DFT results

Task: estimate the r²SCAN result for Cr on Ga's site in Ga3AlP4 in P-43m (an ordered alloy).
Answer: shortest Cr–P separation, defect charge -2 2.40 Å and displacement of Cr from the lattice site in charge state -2 0.01 Å